DFT results

Calculations on an In atom (neighbours O at 2.07, 2.14, 2.17 and 2.23 Å; H at 1.97 Å; nearest metal Zn at 3.22 Å; 1.97 Å from the defect) at an O vacancy holding one H (charge +1; as H on metal; the missing O was bonded to 2 In and 1 Ga; nearest metals In at 2.1 Å, In at 2.3 Å, Ga at 2.7 Å, Zn at 3.0 Å and Ga at 3.2 Å) in amorphous In-Ga-Zn oxide (In:Ga:Zn = 2:1:3) with r2SCAN (remark: not checked against measurements; a learned potential made the glass; includes a lasting rearrangement of the glass; without the cell's charged background, about 0.2 eV higher per unit of positive charge; with the core hole its sign may differ) yield an initial-state chemical shift of the In 1s binding energy from its mean in the defect-free film of 0.72 eV and a ΔEB(In 1s, initial state) with respect to the same site in the defect-free cell of 0.61 eV.
With r2SCAN, we obtain for an In atom (bonded to 5 O; 2.91 Å from the defect) at interstitial H (charge +1; as a hydroxyl; nearest metals In at 2.7 Å, In at 2.8 Å, Zn at 2.8 Å, In at 2.9 Å and In at 3.1 Å) in non-crystalline In-Zn oxide of metal composition In:Zn = 2:1 (remark: not checked against measurements; a learned potential made the glass; without the cell's charged background, about 0.2 eV higher per unit of positive charge; with the core hole its sign may differ) an initial-state chemical shift of the In 1s binding energy from its mean in the defect-free film of -0.19 eV and a ΔEB(In 1s, initial state) with respect to the same site in the defect-free cell of 0.02 eV.
With r2SCAN, we obtain for an In atom (bonded to 5 O; 2.57 Å from the defect) at interstitial H (charge +1; as a hydroxyl; nearest metals In at 2.5 Å, In at 2.5 Å, In at 2.6 Å, In at 2.7 Å and In at 3.5 Å) in non-crystalline In-Zn oxide of metal composition In:Zn = 1:2 (remark: not checked against measurements; a learned potential made the glass; includes a lasting rearrangement of the glass; without the cell's charged background, about 0.2 eV higher per unit of positive charge; with the core hole its sign may differ) an initial-state chemical shift of the In 1s binding energy from its mean in the defect-free film of 0.21 eV and a ΔEB(In 1s, initial state) with respect to the same site in the defect-free cell of 0.32 eV.
Calculations on an In atom (bonded to 6 O; 2.59 Å from the defect) at interstitial H (charge +1; as a hydroxyl; nearest metals In at 2.4 Å, Zn at 2.5 Å, Zn at 2.6 Å, In at 2.6 Å and In at 2.6 Å) in amorphous oxide with a metal composition of In:Ga:Zn = 3:1:1 with r2SCAN (remark: not checked against measurements; a learned potential made the glass; without the cell's charged background, about 0.2 eV higher per unit of positive charge; with the core hole its sign may differ) yield an initial-state chemical shift of the In 1s binding energy from its mean in the defect-free film of -0.32 eV and a ΔEB(In 1s, initial state) with respect to the same site in the defect-free cell of 0.31 eV.
With r2SCAN, we obtain for an In atom (bonded to 6 O; to 5 O without the defect; 3.97 Å from the defect) at an O vacancy holding two H (charge 0; as two H on metals; the missing O was bonded to 2 Ga and 1 Zn; nearest metals Zn at 1.7 Å, Ga at 1.9 Å, Ga at 2.1 Å, Ga at 3.1 Å and Zn at 3.3 Å) in amorphous oxide with a metal composition of In:Ga:Zn = 1:2:1 (remark: not checked against measurements; a learned potential made the glass; with the core hole its sign may differ) an initial-state chemical shift of the In 1s binding energy from its mean in the defect-free film of 0.23 eV and a ΔEB(In 1s, initial state) with respect to the same site in the defect-free cell of -0.15 eV.
Calculations on an In atom (bonded to 6 O; 2.65 Å from the defect) at interstitial H (charge -1; as a hydroxyl; nearest metals Ga at 2.2 Å, Ga at 2.3 Å, In at 2.7 Å, Ga at 3.3 Å and Ga at 3.6 Å) in non-crystalline In-Ga oxide of metal composition In:Ga = 1:5 with r2SCAN (remark: not checked against measurements; a learned potential made the glass; the structure isn't a minimum in HSE06; it may ionize in a larger cell; metals trap two of the electrons, and in HSE06 such forms are almost never as stable as charge +1; without the cell's charged background, about 0.2 eV higher per unit of positive charge; with the core hole its sign may differ) yield an initial-state chemical shift of the In 1s binding energy from its mean in the defect-free film of -0.18 eV and a ΔEB(In 1s, initial state) with respect to the same site in the defect-free cell of -0.21 eV.
Calculations on an In atom (bonded to 6 O; to 5 O without the defect; 3.98 Å from the defect) at interstitial H (charge -1; as H on metal; nearest metals In at 1.9 Å, In at 2.3 Å, Ga at 3.0 Å, Ga at 3.1 Å and In at 3.2 Å) in non-crystalline In-Ga oxide of metal composition In:Ga = 2:1 with r2SCAN (remark: not checked against measurements; a learned potential made the glass; usually not the lowest form at this charge; without the cell's charged background, about 0.2 eV higher per unit of positive charge; with the core hole its sign may differ) yield an initial-state chemical shift of the In 1s binding energy from its mean in the defect-free film of 0.12 eV and a ΔEB(In 1s, initial state) with respect to the same site in the defect-free cell of -0.20 eV.
Calculations on an In atom (bonded to 5 O; 3.58 Å from the defect) at interstitial H (charge -1; as a hydroxyl; nearest metals Zn at 2.6 Å, Zn at 2.7 Å, In at 2.7 Å, Ga at 3.0 Å and Zn at 3.2 Å) in amorphous oxide with a metal composition of In:Ga:Zn = 2:1:2 with r2SCAN (remark: not checked against measurements; a learned potential made the glass; it may ionize in a larger cell; metals trap two of the electrons, and in HSE06 such forms are almost never as stable as charge +1; includes a lasting rearrangement of the glass; without the cell's charged background, about 0.2 eV higher per unit of positive charge; with the core hole its sign may differ) yield an initial-state chemical shift of the In 1s binding energy from its mean in the defect-free film of 0.40 eV and a ΔEB(In 1s, initial state) with respect to the same site in the defect-free cell of 0.09 eV.
With r2SCAN, we obtain for an In atom (bonded to 6 O; 3.84 Å from the defect) at an O vacancy (charge +2; the missing O was bonded to 2 In and 1 Ga; nearest metals In at 2.3 Å, Ga at 2.6 Å, In at 2.8 Å, Zn at 3.0 Å and In at 3.8 Å) in amorphous In-Ga-Zn oxide (In:Ga:Zn = 4:1:1) (remark: not checked against measurements; a learned potential made the glass; without the cell's charged background, about 0.2 eV higher per unit of positive charge; with the core hole its sign may differ) an initial-state chemical shift of the In 1s binding energy from its mean in the defect-free film of -0.27 eV and a ΔEB(In 1s, initial state) with respect to the same site in the defect-free cell of 0.08 eV.
Calculations on an In atom (bonded to 4 O; to 5 O without the defect; 1.98 Å from the defect) at an O vacancy (charge 0; the missing O was bonded to 3 In; nearest metals In at 1.7 Å, In at 2.0 Å, In at 2.3 Å, Ga at 3.0 Å and Ga at 3.5 Å) in amorphous In-Ga-Zn oxide (In:Ga:Zn = 3:2:1) with r2SCAN (remark: not checked against measurements; a learned potential made the glass; with the core hole its sign may differ) yield an initial-state chemical shift of the In 1s binding energy from its mean in the defect-free film of 0.16 eV and a ΔEB(In 1s, initial state) with respect to the same site in the defect-free cell of 0.65 eV.
With r2SCAN, we obtain for an In atom (bonded to 6 O; 3.91 Å from the defect) at an O vacancy (charge 0; the missing O was bonded to 3 In; nearest metals In at 1.8 Å, In at 1.9 Å, In at 2.4 Å, Zn at 3.0 Å and In at 3.8 Å) in amorphous In-Zn oxide (In:Zn = 5:1) (remark: not checked against measurements; a learned potential made the glass; with the core hole its sign may differ) an initial-state chemical shift of the In 1s binding energy from its mean in the defect-free film of -0.15 eV and a ΔEB(In 1s, initial state) with respect to the same site in the defect-free cell of -0.04 eV.
Calculations on an In atom (neighbours O at 2.06, 2.08 and 2.14 Å; H at 1.82 Å; nearest metal In at 3.33 Å; 1.82 Å from the defect) at an O vacancy holding two H (charge 0; as two H on metals; the missing O was bonded to 3 In; nearest metals In at 2.2 Å, In at 2.3 Å, In at 2.4 Å, In at 3.2 Å and In at 3.2 Å) in amorphous-phase In2O3 with r2SCAN (remark: not checked against measurements; a learned potential made the glass; with the core hole its sign may differ) yield an initial-state chemical shift of the In 1s binding energy from its mean in the defect-free film of 0.40 eV and a ΔEB(In 1s, initial state) with respect to the same site in the defect-free cell of 0.54 eV.
Calculations on an In atom (bonded to 5 O and 1 H; to 6 O without the defect; 2.13 Å from the defect) at an O vacancy holding one H (charge +1; as H on metal; the missing O was bonded to 2 In and 2 Zn; nearest metals Zn at 1.9 Å, In at 2.1 Å, In at 2.2 Å, Zn at 2.3 Å and Zn at 3.0 Å) in non-crystalline In-Zn oxide of metal composition In:Zn = 1:1 with r2SCAN (remark: not checked against measurements; a learned potential made the glass; without the cell's charged background, about 0.2 eV higher per unit of positive charge; with the core hole its sign may differ) yield an initial-state chemical shift of the In 1s binding energy from its mean in the defect-free film of -0.02 eV and a ΔEB(In 1s, initial state) with respect to the same site in the defect-free cell of 0.38 eV.
With r2SCAN, we obtain for an In atom (bonded to 5 O; to 6 O without the defect; 2.30 Å from the defect) at an O vacancy (charge +2; the missing O was bonded to 3 In and 1 Ga; nearest metals In at 2.3 Å, In at 2.3 Å, Ga at 2.5 Å, In at 2.9 Å and Ga at 3.6 Å) in non-crystalline In-Ga oxide of metal composition In:Ga = 1:2 (remark: not checked against measurements; a learned potential made the glass; includes a lasting rearrangement of the glass; without the cell's charged background, about 0.2 eV higher per unit of positive charge; with the core hole its sign may differ) an initial-state chemical shift of the In 1s binding energy from its mean in the defect-free film of 0.45 eV and a ΔEB(In 1s, initial state) with respect to the same site in the defect-free cell of 0.19 eV.
Calculations on an In atom (bonded to 5 O; 3.73 Å from the defect) at interstitial H (charge -1; as a hydroxyl; nearest metals In at 2.3 Å, In at 2.4 Å, In at 2.7 Å, In at 2.9 Å and In at 2.9 Å) in non-crystalline In-Ga oxide of metal composition In:Ga = 3:1 with r2SCAN (remark: not checked against measurements; a learned potential made the glass; metals trap two of the electrons, and in HSE06 such forms are almost never as stable as charge +1; without the cell's charged background, about 0.2 eV higher per unit of positive charge; with the core hole its sign may differ) yield an initial-state chemical shift of the In 1s binding energy from its mean in the defect-free film of -0.51 eV and a ΔEB(In 1s, initial state) with respect to the same site in the defect-free cell of -0.18 eV.
With r2SCAN, we obtain for an In atom (bonded to 5 O; 3.74 Å from the defect) at an O vacancy (charge 0; the missing O was bonded to 4 In; nearest metals In at 1.5 Å, In at 1.9 Å, In at 2.4 Å, In at 2.6 Å and In at 3.7 Å) in amorphous oxide with a metal composition of In:Ga:Zn = 10:1:1 (remark: not checked against measurements; a learned potential made the glass; includes a lasting rearrangement of the glass; with the core hole its sign may differ) an initial-state chemical shift of the In 1s binding energy from its mean in the defect-free film of 0.08 eV and a ΔEB(In 1s, initial state) with respect to the same site in the defect-free cell of 0.17 eV.